DFT results

compound, case, method, remark, result
Ru(0001) (clean surface), "reaction [C2H5O]* + Hf(NEtMe)4 → NEtMe* + [C2H5O]Hf(NEtMe)3 (Hf(NEtMe)4 = tetrakis(ethylmethylamido)hafnium) at a full inhibitor layer of ethanol (bound by EtOH → C2H5O* + ½ H2; 5.7 per nm²), 1.57 nm² cell", r2SCAN+rVV10, an unconfirmed saddle, Hf–O distance between the reacting atoms in the transition state 2.01 Å; Hf–N distance between the reacting atoms in the transition state 2.75 Å; N–Ru distance between the reacting atoms in the transition state 2.90 Å
amorphous SiO2 surface bearing 4.1 OH groups per nm², "reaction [C2H3O2]* + HfCp(NMe2)3 → NMe2* + [C2H3O2]Hf(C5H5)(NMe2)2 (HfCp(NMe2)3 = (cyclopentadienyl)tris(dimethylamido)hafnium) at a full inhibitor layer of acetic acid (bound by AcOH + OH* → C2H3O2* + H2O; 3.4 per nm²), 1.45 nm² cell", r2SCAN+rVV10, an unconfirmed saddle; one patch of a glass that a learned potential made; the slab has a lower form, Hf–O distance between the reacting atoms in the transition state 3.31 Å; N–Si distance between the reacting atoms in the transition state 1.83 Å; Hf–N distance between the reacting atoms in the transition state 2.65 Å; O–Si distance between the reacting atoms in the transition state 2.30 Å
clean a-Al2O3 surface, "reaction Hf(NMe2)4 → Hf(NMe2)3* + NMe2* (Hf(NMe2)4 = tetrakis(dimethylamido)hafnium) at a full inhibitor layer of (dimethylamino)trimethylsilane (bound by SiMe3(NMe2) → SiC4H12N* + CH3*; 0.9 per nm²), 1.11 nm² cell", r2SCAN+rVV10, an unconfirmed saddle; one patch of a glass that a learned potential made, Hf–O distance between the reacting atoms in the transition state 2.13 Å; N–Al distance between the reacting atoms in the transition state 1.86 Å; Hf–N distance between the reacting atoms in the transition state 3.23 Å; O–Al distance between the reacting atoms in the transition state 1.77 Å
Cu(111) (clean surface), "reaction Hf(OtBu)4 → Hf(OtBu)3* + OtBu* (Hf(OtBu)4 = tetrakis(tert-butoxo)hafnium) at a full inhibitor layer of acetylacetone (enol) (bound by Hacac → C5H7O2* + ½ H2; 2.7 per nm²), 1.48 nm² cell", r2SCAN+rVV10, "an unconfirmed saddle; the inhibitors move aside, over an unknown barrier", Hf–O distance between the reacting atoms in the transition state 3.08 Å; O–Cu distance between the reacting atoms in the transition state 1.96 Å